A complex of interstitial C and an Al vacancy in Zr3Al intermetallic (space group Pm-3m) was studied in RPBE + defect scattering theory (remark: not checked against measurements; probably only metastable against splitting into two defects), where its residual resistivity per atomic percent in the dilute limit equals 20.0 μΩ cm per at.%. Within PBE0-D3(BJ)/SMD//B3LYP-D4 with 12 explicit outer waters, aqueous [WO3(OH)]⁻ + C2H5NO2 ⇌ [WO2(C2H4NO2)(OH)2]⁻ (ligand, in any protonation state: acetohydroxamate) (remark: not checked against measurements, and ωB97M-V/SMD's mean absolute error on binding constants is 2.5 log units) is found to have a log Keq at 25 °C of 2.6. A C atom (in C2H5Zn; bonded to 2 H, C and Zn) of the adsorbed product of the step ZnEt2 → ZnEt* + Et* on clean rutile TiO2(110) surface (coverage = 0.87/nm2) was studied in PBEsol ΔSCF on r²SCAN+rVV10 geometries (remark: its lab check passed, but had no case like this; the product may have lower forms), where its C 1s core ionization energy (relative to the vacuum level of the surface with no adsorbate, calibrated using one experimental peak) equals 289.56 eV. Within RPBE//rev-vdW-DF2, splitting of CH3N(CH)CHCH* into CH3NCH* + C2H2* on the mixed cobalt/silicon-terminated CoSi2(110) surface (remark: not checked against measurements) is found to have a ΔE_rxn (species adsorbed separately) of -0.26 eV. The reaction As-As + HCl → As-Cl + H-As of one molecule with one As-As bond in As2Se3 in the amorphous state (typical-bond average, N = 3) was studied in rev-vdW-DF2 on r²SCAN+rVV10 geometries (remark: the same calculation in r2SCAN+rVV10 missed its lab check on reaction energies; a learned potential made the glass; many such bonds gave no path; at some sites the attacked bond doesn't fully break), where its product-state energy with the free molecule plus empty glass as the zero of energy (negative = more stable) equals 0.22 eV. Within G0W0@ωB97X-D3(BJ)//ωB97X-D3(BJ), gaseous SiF(SH) (name: fluoro(sulfanyl)silicon) is found to have a binding energy of the occupied level numbered 1 from the HOMO, degenerate sets counted once of 9.8 eV, a binding energy of the occupied level numbered 2 from the HOMO, degenerate sets counted once of 10.7 eV, a binding energy of the occupied level numbered 3 from the HOMO, degenerate sets counted once of 13.7 eV, a binding energy of the occupied level numbered 4 from the HOMO, degenerate sets counted once of 14.5 eV, a binding energy of the occupied level numbered 5 from the HOMO, degenerate sets counted once of 15.9 eV and a binding energy of the occupied level numbered 6 from the HOMO, degenerate sets counted once of 16.2 eV. Within HSE06 on r²SCAN geometries, an O atom (of a hydroxyl; neighbours In at 2.21 Å (which has 6 O), In at 2.30 Å (5 O), In at 2.37 Å (6 O); H at 0.970 Å; 0.97 Å from the defect) at interstitial H (charge +1; as a hydroxyl; nearest metals In at 2.6 Å, In at 2.6 Å, In at 2.9 Å, In at 3.4 Å and In at 3.5 Å) in non-crystalline In-Zn oxide of metal composition In:Zn = 2:1 (remark: such values missed their lab check; a learned potential made the glass) is found to have a C_Q(¹⁷O) of -5.99 MHz and a η (EFG) of 0.81. the ligand redistribution WOF4(g) + SiH(CH3)3(g) → WH(O)F3(g) + SiF(CH3)3(g) was studied in ωB97X-D3(BJ), where its r(W–F) of the reacting bond in the first reactant equals 1.85 Å, its MBO of the reacting W–F bond in reactant 1 equals 1.02, its first reactant's Hirshfeld charge on tungsten equals 1.01 e, its length of the reacting Si–H bond in the second reactant equals 1.49 Å, its Mayer bond order (MBO) of the reactive Si–H bond in the second reactant equals 0.94 and its q_Hirshfeld(Si) in reactant 2 equals 0.36 e. Within HSE06 hybrid DFT, an N vacancy near the interface of SiO2 on Si3N4 (model 2) (4.9 Å deep in the a-Si3N4 layer measured from interface 2, bonded to 3 Si) (remark: one site in one model; this method missed its lab check) is found to have a one third of the trace of the 29Si hyperfine tensor A, atom with the most spin, charge state -2 of -224.1 MHz. Within RPBE on rescaled rev-vdW-DF2 geometries, substitutional Ni at the Si site 5.1 Å below the Si/Ti-terminated Ti5Si3(0001) surface (remark: the same calculation in rev-vdW-DF2 missed its lab check on pure metals) is found to have an energy change on replacing one Si with Ni (solid Si and ferromagnetic solid Ni reservoirs) of 1.55 eV. A complex of C on the O site and interstitial Cu in m-HfO2 (charge 0, spin 1/2, on the O site with 4 Hf at a mean 2.20 Å, about C1 symmetry, nucleus: Hf with 6 O at 2.04 to 2.31 Å and 1 C at 2.21 Å, 2.21 Å from the atom with the most spin) was studied in r²SCAN on HSE06 geometries (remark: hardly checked against measurements for such a metal; the isotropic part lacks core polarization), where its isotropic hyperfine coupling constant of ¹⁷⁷Hf equals -12.7 MHz and its dipolar ¹⁷⁷Hf hyperfine coupling constant T (A∥ = a_iso + 2T) equals 1.36 MHz. Within r²SCAN+rVV10, the band of the C-H stretch of CH2 bonded to C and N (the 4th highest in wavenumber of 4 such; one mode per cell) at the reacting site after the step Si-H* + Hf(NEt2)4 → Si-Hf(NEt2)3* + HNEt2 on H–Si(100)(2×1) with one Si–H bond per dimer atom (computational cell 1.2 nm² in area) (remark: not checked against measurements; the product may have lower forms) is found to have an IR intensity per cell with the field normal to the surface of 4.2 km/mol. polar orthorhombic HfO2 (space group 29) with cation-site Cr at 12.5% and compensating O vacancies on 3.12% of the O sublattice (fully relaxed, one Hf28Cr4O62 SQS, uniform switching through the tetragonal P4_2/nmc structure) was studied in HSE06 on r²SCAN+rVV10 geometries (remark: the tetragonal structure is distorted), where its calculated electronic band gap (at the transition state) equals 4.20 eV. Within r2SCAN meta-GGA, a Ga atom (neighbours O at 1.89, 1.95, 1.95 and 2.03 Å; H at 1.62 Å; nearest metal Ga at 2.76 Å; 1.62 Å from the defect) at an O vacancy holding two H (charge 0; as two H on metals; the missing O was bonded to 2 Ga and 2 Zn; nearest metals Ga at 2.2 Å, Ga at 2.4 Å, Zn at 2.5 Å, Zn at 2.6 Å and Ga at 3.6 Å) in amorphous Ga-Zn oxide (Ga:Zn = 2:1) (remark: not checked against measurements; a learned potential made the glass; with the core hole its sign may differ) is found to have a Ga 1s BE shift (initial state only) vs. mean Ga BE of the defect-free film of -0.41 eV and an initial-state Ga 1s core-level binding energy shift relative to the same atom in the defect-free structure of -0.01 eV. Within r²SCAN+rVV10, polar orthorhombic (Pca21) Hf0.5Zr0.5O2 with Sn on 6.25% of the cation sites ((001) film at +2% biaxial strain, one quasi-random Hf15Zr15Sn2O64 cell, lowest unconstrained path found for polarization reversal in 32 formula units) is found to have a volume per cation site at the transition state of 34.72 Å3 and a calculated electronic band gap (at the transition state) of 4.51 eV. The metal atom (of those within 4 Å) whose 1s level changes most at an O vacancy (charge +2) in InGaZnO4 (amorphous, quench rate = 3 K/ps) was studied in HSE06 on r²SCAN geometries (remark: such values missed their lab check, which had only other elements; a learned potential made the glass; some sites include a lasting rearrangement of the glass), where its mean magnitude of the ¹¹⁵In quadrupolar coupling constant C_Q over 15 sites where that atom is In equals 282 MHz, its ¹¹⁵In nuclear quadrupole coupling constant C_Q (absolute value, minimum over 15 indium sites) equals 101 MHz, its largest absolute ¹¹⁵In quadrupole coupling constant C_Q among 15 sites where the atom is In equals 502 MHz, its spread (1 s.d.) in the absolute value of the nuclear quadrupole coupling constant C_Q of ¹¹⁵In among 15 sites where the atom is indium equals 120 MHz, its average magnitude of C_Q = e²qQ/h for ¹¹⁵In over the 5 sites with In–O coordination number 4 equals 299 MHz and its average magnitude of C_Q = e²qQ/h for ¹¹⁵In over the 7 sites with In–O coordination number 5 equals 288 MHz. A complex of C on the O site and Ga on the Al site in alpha-Al2O3 (space group R-3c) (0 charge state, S = 1, near-C1 symmetry) was studied in PBEsol on HSE06 geometries, where its total net spin on aluminum atoms equals 0.18 electrons, its total net spin on carbon atoms equals 1.34 electrons, its total net spin on gallium atoms equals 0.03 electrons and its total net spin on oxygen atoms equals 0.46 electrons. The reaction Si-H + H2 → Si-H + H2 of one molecule with one Si-H bond in a-SiCN:H with 21 at.% H (modeled as Si46N32C26H28) (for one reaction site picked to give a low-energy transition state, where H bonded to 1 Si is displaced from Si bonded to 1 H, 1 N and 2 C, breaking a 1.49 Å bond) was studied in PBE0-D3(BJ) on r²SCAN+rVV10 geometries (remark: barely checked against measurements; the glass is a bond-switching model; other bonds change too; this glass's gap and easiest reactions may be those of defects; probably about 0.2 eV too low, to judge by coupled cluster on molecules), where its TS energy (relative to the isolated molecule and bare glass) equals 2.11 eV and its activation energy Ea from the lowest-energy pre-reaction state at the bond equals 2.28 eV. gaseous LaCl2(NiPr2) (name: dichloro(diisopropylamido)lanthanum) was studied in PBE0-D3(BJ)//ωB97X-D3(BJ) (remark: not checked against measurements), where its IE_v equals 7.70 eV, its adiabatic ionization energy (AIE) equals 7.13 eV, its electron affinity at the fixed neutral geometry equals 0.55 eV, its EA_ad equals 0.91 eV and its E(neutral) − E(anion) at the anion's equilibrium geometry equals 1.13 eV. Si on the Sb site in zinc blende GaSb (defect charge -1, local symmetry Td) was studied in HSE06 at r²SCAN's lattice, where its mean bond length d_Si–Ga from the defect Si to its 4 nearest Ga atoms (64-atom host supercell, 1×1×1 k-mesh) equals 2.436 Å. The reaction O-H* + AsCl3 → O-AsCl2* + HCl (first ligand exchange) on α-cristobalite SiO2(101) with 4.9 single silanols per nm² (1.63 nm² cell) was studied in transition-state theory on HSE06-D3(BJ)//r²SCAN+rVV10 (remark: r2SCAN+rVV10 missed its lab check on barriers), where its log10 of the barrier-crossing rate in s⁻¹ per vacant site from the gas phase at 100 °C and 1 Torr equals -5.0, its log10 of the barrier-crossing rate in s⁻¹ per vacant site from the gas phase at 200 °C and 1 Torr equals -3.9, its log10 of the barrier-crossing rate in s⁻¹ per vacant site from the gas phase at 300 °C and 1 Torr equals -3.2, its log10 of the barrier-crossing rate in s⁻¹ per vacant site from the gas phase at 400 °C and 1 Torr equals -2.6, its log10(k/s⁻¹) from the adsorbed state at 100 °C equals -1.4 and its log10(k/s⁻¹) from the adsorbed state at 200 °C equals 1.4. Within r²SCAN ΔSCF on r²SCAN+rVV10 geometries, an O atom (in C2H7OSn; bonded to H and Sn, and to Zn of the surface; donating an H bond to O) of the adsorbed product of the step O-SnMe3* + H2O → O-SnMe2(OH)* + CH4 (earlier: SnMe4 binds at O-H and loses Me as CH4) on hydroxylated wurtzite ZnO(0001), with 5.6 bridging OH per nm² (coverage 0.92 per nm²) (remark: not checked against measurements; the slab has an unscreened polarization field; the product may have lower forms) is found to have an O 1s binding energy shift relative to O bonded to 2 H in gas-phase H2O of -5.44 eV, an O 1s CLS in the initial-state approximation, relative to O bonded to 2 H in an isolated H2O molecule of -1.63 eV and an O 1s BE shift due to final-state effects, referenced to O with 2 bonded H neighbors in H2O vapor of -3.81 eV. Ti substituting for Mo at the coincidence interface of tetragonal MoSi2(110) with Ti-terminated TiN(111) (substituting on the most open Mo site, one solute atom per 0.71 nm², matched at 4:9 surface cells, rotated by 0.1°, TiN strained by 0.9% and 0.6%) was studied in r2SCAN meta-GGA (remark: not checked against measurements; an idealized interface, with no sites tried inside the TiN; may not be fully relaxed), where its solute segregation energy, referenced to a substitutional site in bulk MoSi2 (negative values favour segregation) equals -0.24 eV. Within LAK ΔSCF on r²SCAN geometries, a Zn atom (neighbours O at 1.97, 1.98 and 1.99 Å; H at 1.63 Å; nearest metal Zn at 2.85 Å; 1.63 Å from the defect) at an O vacancy holding one H (charge -1; as H on metal; the missing O was bonded to 5 Zn; nearest metals Zn at 1.8 Å, Zn at 1.9 Å, Zn at 2.1 Å, Zn at 2.2 Å and Zn at 2.3 Å) in non-crystalline In-Zn oxide of metal composition In:Zn = 1:2 (remark: not checked against measurements; a learned potential made the glass; it may ionize in a larger cell; metals trap two of the electrons, and in HSE06 such forms are almost never as stable as charge +1; without the cell's charged background, about 0.2 eV higher per unit of positive charge) is found to have a Zn 2p core-level binding energy shift relative to the Zn average in the defect-free film of 0.06 eV.